Computed values

## Gd3TlB4 (P-6m2)
r2SCAN meta-GGA results
bulk modulus: 102 GPa

## KCuMnF6 (potassium copper manganese fluoride) (C2/c)
DFT (PBEsol) results
volumetric mass density: 3.28 g/cm3
density of states at the Fermi level: 0.20 per eV per atom

## Mo2O5 (molybdenum oxide) (I41/amd)
r2SCAN meta-GGA results
volumetric mass density: 5.02 g/cm3
cohesive energy: 5.68 eV/atom
density of states at the Fermi level: 0.285 per eV per atom

## K5Cu3Br9 (potassium copper bromide) (I4mm)
r2SCAN+rVV10 results
maximum local moment m_max: 0.34 μB
μ_0M: 0.00 T
energetic preference for ferromagnetism over the lowest-lying alternative ordering: -2 meV per magnetic atom

## BeC4O (P3m1)
DFT (PBE) results
volumetric mass density: 3.26 g/cm3
cohesive energy: 6.76 eV/atom

## NaTlO (P4/nmm)
HSE06 hybrid DFT results
calculated energy gap: 0.92 eV

## RbBePO4 (Pna21)
DD-RSH-CAM with spin-orbit coupling results
calculated energy gap: 9.87 eV

## KCN (Imm2)
DFT (PBE) results
volumetric mass density: 1.52 g/cm3
ΔE vs. competing phases: 115 meV/atom
cohesive energy: 4.94 eV/atom
experiment: KCN (Fm-3m): density 1.56 g/cm³